Simulation summary

When Hf_Al–F_O in theta-aluminum oxide (charge -1, spin 1/2, on the O site with 3 Al at a mean 1.83 Å and the Al site with 6 O at a mean 1.93 Å, about C1 symmetry, nucleus: O with 3 Al at 1.76 to 1.81 Å, 3.26 Å from the atom with the most spin) is calculated with HSE06, the principal component of A(¹⁷O) with the smallest absolute value is -37.3 MHz, the ¹⁷O principal hyperfine coupling constant (middle by magnitude) is -37.9 MHz, the oxygen-17 hyperfine interaction tensor eigenvalue farthest from zero is -57.9 MHz and the core correction A_1c to the ¹⁷O Fermi-contact hyperfine coupling is 4.47 MHz.

When Ta_Hf–C_O in o-hafnia (space group Pca21, no. 29) (charge 0, spin 1/2, on the O site with 3 Hf at a mean 2.10 Å, about C1 symmetry, nucleus: O with 3 Hf at 2.04 to 2.14 Å, 2.73 Å from the atom with the most spin) is calculated with HSE06 (remark: this charge is never the stable one; the electron may be partly the host's own), the principal component of A(¹⁷O) with the smallest absolute value is -10.8 MHz, the ¹⁷O principal hyperfine coupling constant (middle by magnitude) is -10.8 MHz, the oxygen-17 hyperfine interaction tensor eigenvalue farthest from zero is -28.5 MHz and the core correction A_1c to the ¹⁷O Fermi-contact hyperfine coupling is 4.63 MHz.

When Sc on Zr's site next to a vacancy of O in monoclinic ZrO2 (space group P21/c) (charge 0, spin 1/2, on the O site with 3 Zr at a mean 2.09 Å, about C1 symmetry, nucleus: O with 3 Zr at 2.11 to 2.30 Å and 1 Sc at 2.22 Å, 4.44 Å from the atom with the most spin) is calculated with HSE06, the principal component of A(¹⁷O) with the smallest absolute value is -3.65 MHz, the ¹⁷O principal hyperfine coupling constant (middle by magnitude) is -4.10 MHz, the oxygen-17 hyperfine interaction tensor eigenvalue farthest from zero is -15.0 MHz and the core correction A_1c to the ¹⁷O Fermi-contact hyperfine coupling is 2.20 MHz.

We ran HSE06 on W_Hf–La_Zr in ordered Hf0.5Zr0.5O2 (space group Pc, no. 7) (polar orthorhombic phase, Hf and Zr in alternate (001) planes, charge -2, spin 3/2, about C1 symmetry, nucleus: O with 1 Hf at 2.03 Å and 2 Zr at 2.04 to 2.15 Å, 2.85 Å from the atom with the most spin) and found that its principal component of A(¹⁷O) with the smallest absolute value is -8.92 MHz, its ¹⁷O principal hyperfine coupling constant (middle by magnitude) is -9.04 MHz, its oxygen-17 hyperfine interaction tensor eigenvalue farthest from zero is -11.9 MHz and its core correction A_1c to the ¹⁷O Fermi-contact hyperfine coupling is 0.47 MHz.